DFT results

Compound, Space group, System, Method, Result
MoAlSb, I4mm, -, r2SCAN+D3(BJ)+SOC, formation energy per atom -0.18 eV/atom
Pb2SnS2Te, No. 156, -, DFT-r2SCAN, formation energy per atom -0.52 eV/atom
half-Heusler ZrRhSb, -, "+1.5% biaxial strain in the (110) plane, other dimensions held", PET-MAD-S 1.6 (machine-learned potential), "strain-induced change in total energy 9.033 meV/atom; average in-plane normal stress (+ tensile, − compressive) 4.519 GPa"
YScIrZn, No. 216, -, DFT-PBEsol, average DOS within approximately ±0.2 eV of the Fermi level 0.551 states/eV per atom; mean magnitude of the group velocity on the Fermi surface 5.388 10⁵ m/s; Voigt–Reuss–Hill shear modulus 33.62 GPa; VRH Young's modulus 91.84 GPa; stiffness matrix element C11 157.5 GPa; stiffness matrix element C12 92.50 GPa